DFT results

crystal	symmetry	case	method	remark	result
Sn3S2Se	P-3m1, no. 164	lattice parameters set to Pb3S2Se values	DFT-PBEsol	-	VRH shear modulus G 28.59 GPa; Hill Young's modulus E_H 69.90 GPa; C11 78.11 GPa; C12 20.33 GPa; C13 28.18 GPa; C33 68.33 GPa
Sn2GeSiN4	Pmc21	-	PET-OMAD-S (machine-learned potential)	-	VRH shear modulus G 79.59 GPa; Hill Young's modulus E_H 196.8 GPa; Poisson's ratio ν_H in the Hill approximation 0.237; longitudinal acoustic velocity (polycrystalline average) 6.102 km s⁻¹; polycrystalline transverse sound velocity 3.584 km s⁻¹; Debye temperature from elastic constants 500.4 K
Zn4HfGeSi2N8	P1	-	PET-OMat-S (machine-learned potential)	-	VRH shear modulus G 85.33 GPa; Hill Young's modulus E_H 218.0 GPa; Poisson's ratio ν_H in the Hill approximation 0.277; longitudinal acoustic velocity (polycrystalline average) 6.752 km s⁻¹; polycrystalline transverse sound velocity 3.748 km s⁻¹; Debye temperature from elastic constants 548.5 K
SrHf2W2S6	P4/mmm, no. 123	-	PET-OMAD-S (machine-learned potential)	-	VRH shear modulus G 43.23 GPa; Hill Young's modulus E_H 113.6 GPa; C11 272.5 GPa; C12 36.39 GPa; C13 51.44 GPa; C33 134.7 GPa
In5ScN6	P31m, no. 157	-	GFN1-xTB (tight binding)	-	VRH shear modulus G 27.21 GPa; Hill Young's modulus E_H 73.33 GPa; C11 133.2 GPa; C12 69.39 GPa; C13 48.31 GPa; C33 125.2 GPa
AuCu3Sn4	C2/m	-	MACE-MPA-0 (machine-learned potential)	-	VRH shear modulus G 21.55 GPa; Hill Young's modulus E_H 58.72 GPa
Mn3PtN	P-4m2	-	PET-OMat-S (machine-learned potential)	doubtful	VRH shear modulus G 70.16 GPa; Hill Young's modulus E_H 183.9 GPa; Poisson's ratio ν_H in the Hill approximation 0.311; longitudinal acoustic velocity (polycrystalline average) 5.094 km s⁻¹; polycrystalline transverse sound velocity 2.670 km s⁻¹; Debye temperature from elastic constants 381.9 K
NaPF6	Fm-3m, no. 225	-	DFT-PBEsol	-	VRH shear modulus G 9.25 GPa; Hill Young's modulus E_H 24.38 GPa; C11 54.16 GPa; C12 6.25 GPa; C44 4.27 GPa
LiCaAgAl	F-43m, no. 216	-	PET-OMAD-S (machine-learned potential)	-	VRH shear modulus G 11.27 GPa; Hill Young's modulus E_H 31.24 GPa; C11 54.63 GPa; C12 41.12 GPa; C44 15.88 GPa; Poisson's ratio ν_H in the Hill approximation 0.386
ordered Sr0.5Ca0.5SnO3	P4/mmm, no. 123	-	SevenNet-0 (machine-learned potential)	-	VRH shear modulus G 78.59 GPa; Hill Young's modulus E_H 199.2 GPa; C11 271.9 GPa; C12 80.42 GPa; C13 77.04 GPa; C33 273.2 GPa
B2 TaMo	-	-	PET-MAD-S 1.6 (machine-learned potential)	-	VRH shear modulus G 76.37 GPa; Hill Young's modulus E_H 201.1 GPa; C11 310.4 GPa; C12 119.2 GPa; C44 65.70 GPa; Poisson's ratio ν_H in the Hill approximation 0.317
Ga3SbAs2	I-4m2, no. 119	-	DFT (LDA)	-	VRH shear modulus G 40.12 GPa; Hill Young's modulus E_H 99.82 GPa; C11 126.0 GPa; C12 24.27 GPa; C13 45.64 GPa; C33 101.9 GPa
RuCo2NiSi8	C2/m, no. 12	-	GFN1-xTB (tight binding)	-	VRH shear modulus G 23.66 GPa; Hill Young's modulus E_H 67.08 GPa; Poisson's ratio ν_H in the Hill approximation 0.417; longitudinal acoustic velocity (polycrystalline average) 5.917 km s⁻¹; polycrystalline transverse sound velocity 2.226 km s⁻¹; Debye temperature from elastic constants 308.0 K
Fe2PdNi	P3m1, no. 156	-	EAM (force field)	-	VRH shear modulus G 41.21 GPa; Hill Young's modulus E_H 112.0 GPa; C11 200.9 GPa; C12 131.3 GPa; C13 76.90 GPa; C33 217.4 GPa
NiAs-type MgTe	P63/mmc	-	DFT-PBEsol	-	VRH shear modulus G 23.42 GPa; Hill Young's modulus E_H 60.82 GPa; energy difference ΔE with respect to the wurtzite phase -18.29 meV per atom
Li4NCl	R-3m, no. 166	-	DFT-PBEsol	-	VRH shear modulus G 31.78 GPa; Hill Young's modulus E_H 76.11 GPa; C11 95.46 GPa; C12 25.77 GPa; C13 15.80 GPa
ordered Cd0.2Hg0.8S	R3m, no. 160	-	PET-MAD-S 1.6 (machine-learned potential)	-	VRH shear modulus G 12.39 GPa; Hill Young's modulus E_H 34.58 GPa; C11 73.34 GPa; C12 50.42 GPa; C13 41.41 GPa; C33 83.30 GPa
Y2Tl5In	I4/mmm, no. 139	-	MACE-MPA-0 (machine-learned potential)	-	VRH shear modulus G 23.02 GPa; Hill Young's modulus E_H 59.84 GPa; C11 85.58 GPa; C12 25.52 GPa; C13 38.85 GPa; C33 70.91 GPa
ordered Ga0.75Al0.25As0.75Sb0.25	P3m1, no. 156	-	PET-OMat-S (machine-learned potential)	-	VRH shear modulus G 31.83 GPa; Hill Young's modulus E_H 79.64 GPa; C11 96.34 GPa; C12 34.01 GPa; C13 25.04 GPa; C33 119.8 GPa
ordered InAl0.5Ga0.5Se3	P-6m2, no. 187	-	SevenNet-0 (machine-learned potential)	-	VRH shear modulus G 6.04 GPa; Hill Young's modulus E_H 17.48 GPa; C11 63.15 GPa; C12 62.54 GPa; C13 39.87 GPa; C33 77.44 GPa
InGa5N5Sb	P3m1, no. 156	-	MACE-MPA-0 (machine-learned potential)	-	VRH shear modulus G 24.42 GPa; Hill Young's modulus E_H 65.35 GPa; C11 175.6 GPa; C12 64.53 GPa; C13 12.95 GPa; C33 108.7 GPa
TlVC2	R3m, no. 160	-	PET-OMat-S (machine-learned potential)	-	VRH shear modulus G 43.50 GPa; Hill Young's modulus E_H 115.7 GPa; C11 182.8 GPa; C12 111.3 GPa; C13 56.02 GPa; C33 212.1 GPa
ordered Ca0.5Ba0.5HfO3	P4/mmm, no. 123	-	SevenNet-l3i5+D3(BJ) (machine-learned potential)	-	VRH shear modulus G 90.34 GPa; Hill Young's modulus E_H 229.6 GPa; C11 341.4 GPa; C12 83.41 GPa; C13 76.84 GPa; C33 345.4 GPa
YAlO3	R32	-	MACE-MPA-0 (machine-learned potential)	-	VRH shear modulus G 75.19 GPa; Hill Young's modulus E_H 197.1 GPa; C11 305.6 GPa; C12 140.6 GPa; C13 114.0 GPa; C33 234.0 GPa